Compound	Symmetry	System	Functional	Remark	Result
β-Si$_3$N$_4$	P6$_3$/m	substitutional Os impurity at the Si site, total magnetization (μB): 0 for q = 0, 1 for q = -1	DD-r²SCAN	such values missed their lab check	emission FWHM at 0 K for hole capture in charge state -1 0.53 eV
bare Rh(111)	-	C atom (bonded to O and Co; one of 2 alike) of intact adsorbed dicobalt hexacarbonyl tert-butylacetylene, coverage 1.01 per nm²	RPBE ΔSCF on r²SCAN+rVV10 geometries	not checked against measurements; at best metastable, as a reacted form is lower	core-level C 1s binding-energy shift (relative to C bonded to O and Co in gaseous CCTBA, after adding the adsorbate-free surface's work function) -1.99 eV
gas-phase reaction In(iPr-fmd)3 → In(iPr-fmd)2 + iPr-fmd	-	iPr-fmd: N,N'-diisopropylformamidinato	a collision-limit estimate on ωB97M-V//PBE0-D3(BJ)	not checked against measurements	log10 of an upper bound on the high-pressure rate constant in s⁻¹ at 200 °C -15.9; log10 of an upper bound on the high-pressure rate constant in s⁻¹ at 300 °C -9.1; log10 of an upper bound on the high-pressure rate constant in s⁻¹ at 400 °C -4.3
triclinic HfZrO$_4$	P$\bar{1}$	Al interstitial, chemically ordered alloy	DD-RSH-CAM	a lower state may be missing; this method missed its lab check	(1+/3+) charge transition level above the VBM 5.12 eV; (1+/3+) charge transition level below the CBM 1.40 eV
low-density a-InGaZnO$_4$ (ρ = 5.53 g/cm³)	-	O atom (bonded to 3 In; 3.34 Å from the defect) at interstitial H (charge -1; as a hydroxyl; nearest metals Ga at 2.3 Å, Zn at 2.6 Å, In at 2.8 Å, In at 2.8 Å and Zn at 2.9 Å)	HSE06 on r²SCAN geometries	such values missed their lab check; a learned potential made the glass; it may ionize in a larger cell; metals trap two of the electrons, and in HSE06 such forms are almost never as stable as charge +1; includes a lasting rearrangement of the glass	¹⁷O C_Q 4.15 MHz
bimolecular gas-phase insertion step SiH2 + RhCl3 → Rh(SiH2Cl)Cl2	-	-	CCSD(T)//ωB97X-D3(BJ)	the same calculation in ωB97M-V missed its lab check on activation energies; a ground state's spin is unsure; its basis overbinds saddles with such heavy atoms, so the barrier is probably too low	enthalpy of the singlet transition state for step 2 of 2 relative to the separated reactants at 298 K -401.6 kJ/mol
gas-phase reaction InMe2(tBu) → InHMe2 + Me2C=CH2	-	-	transition-state theory on PBE0-D3(BJ)	not checked against measurements	log10 of the high-pressure-limit unimolecular rate constant k∞ in s⁻¹ at 200 °C -4.8; log10 of the high-pressure-limit unimolecular rate constant k∞ in s⁻¹ at 300 °C -1.8; log10 of the high-pressure-limit unimolecular rate constant k∞ in s⁻¹ at 400 °C 0.3
tetragonal rutile SnO$_2$	-	defect pair of a substitutional N impurity at the O site and a substitutional F impurity at the O site, charge 0, atom: N with 3 Sn at 2.00 to 2.03 Å, part of the defect	HSE06 ΔSCF on r²SCAN geometries	such values missed their lab check	N 1s XPS chemical shift vs. N on the O site (q = -1) 0.80 eV
Cp-covered Si-terminated Mo$_3$Si(110)	-	in-plane cell area 1.35 nm²	RPBE//rev-vdW-DF2	not checked against measurements	mean energy of formation per adsorbate from CH$_4$(g) and H$_2$(g) at 0.7 per nm² 6.61 eV; mean energy of formation per adsorbate from CH$_4$(g) and H$_2$(g) at 1.5 per nm² 6.63 eV; mean energy of formation per adsorbate from CH$_4$(g) and H$_2$(g) at 2.2 per nm² 6.78 eV; mean energy of formation per adsorbate from CH$_4$(g) and H$_2$(g) at 3.0 per nm² 6.79 eV; mean energy of formation per adsorbate from CH$_4$(g) and H$_2$(g) at 3.7 per nm² 7.15 eV; mean energy of formation per adsorbate from CH$_4$(g) and H$_2$(g) at 4.4 per nm² 7.44 eV
amorphous SiO$_2$ film surface with an areal OH density of 4.1/nm²	-	reaction O-[C5H13O2Si]* + HfCp(NMe2)3 → O-Hf(C5H5)(NMe2)2* + [C5H13O2Si]NMe2 (HfCp(NMe2)3 = (cyclopentadienyl)tris(dimethylamido)hafnium) at a full inhibitor layer of trimethoxy(propyl)silane (bound by Si(nPr)(OMe)3 + H* → SiC5H13O2* + CH4O; 2.8 per nm²), 10 Pa gas pressure, 1.45 nm² cell	transition-state theory on optB88-vdW//r²SCAN+rVV10	not checked against measurements; from a constrained structure, not a true saddle; one patch of a glass that a learned potential made; the final products' energy is unknown; the slab has a lower form; with estimated vibrations	log10 of the net rate per site in s⁻¹ at 150 °C, ignoring competing reactions -48.8; log10 of the net rate per site in s⁻¹ at 250 °C, ignoring competing reactions -40.4; log10 of the net rate per site in s⁻¹ at 350 °C, ignoring competing reactions -34.7
AlH2(CH3) adsorbed on Al/Sc-terminated Al3Sc(111)	-	-	optB88-vdW//rev-vdW-DF2	the same calculation in rev-vdW-DF2 missed its lab check on binding energies; some starts fell apart, so it may be short-lived	harmonic Gibbs free energy of adsorption at 10 Pa and 200 °C -0.66 eV; harmonic Gibbs free energy of adsorption at 10 Pa and 300 °C -0.41 eV; harmonic Gibbs free energy of adsorption at 10 Pa and 400 °C -0.16 eV
amorphous In-Ga-Zn-O (In:Ga:Zn = 1:2:1)	-	O atom (bonded to 3 Ga at 1.82 to 2.09 Å), defect-free, melt-quenched sample 4	LAK on r²SCAN geometries	such values missed their lab check; a learned potential made the glass	¹⁷O C_Q 5.37 MHz
gaseous MnH(CO)4	-	name: tetracarbonylhydridomanganese	binary-encounter-Bethe (BEB) theory on Hartree-Fock orbitals with an ωB97M-V threshold	not checked against measurements; Hartree-Fock's electronic state may differ from DFT's	70 eV total electron ionisation (EI) cross-section 13.6 Å²; 100 eV total electron ionisation (EI) cross-section 14.1 Å²; 200 eV total electron ionisation (EI) cross-section 12.4 Å²; 500 eV total electron ionisation (EI) cross-section 7.93 Å²; 1000 eV total electron ionisation (EI) cross-section 4.99 Å²
reaction Si2* → 2 Si* on Al-terminated γ-TiAl(110)	-	-	RPBE//rev-vdW-DF2	the saddle has no imaginary mode on a rigid slab	forward barrier E$_a$,fwd, referenced to the adsorbed reactant 0.51 eV
tetragonal Ti$_2$CN	I4$_1$/amd	Cu interstitial, chemically ordered alloy	DFT (r2SCAN)	-	QTAIM atomic charge q(Cu) 0.34 e; Cu site moment, m(Cu) 0.0 μB; relaxation volume ΔV$_{rel}$ 17.3 Å³; minimum Cu-N distance 1.93 Å; minimum Cu-C distance 1.94 Å; minimum Cu-Ti distance 2.18 Å
clean In0.5Ga0.5As(110)	-	reaction PH3(g) → PH2* + H* (dissociative adsorption; PH2 goes to the Ga atom and H to the As atom) at two bonded surface atoms (bare Ga and bare As), 1.46 nm² cell	HSE06-D3(BJ)//r²SCAN+rVV10	not checked against measurements; one random arrangement of the alloy	ΔE$_{ads}$ before reaction (negative if bound) -0.90 eV; reaction energy with the separated reactants as the zero of energy, to the product -0.66 eV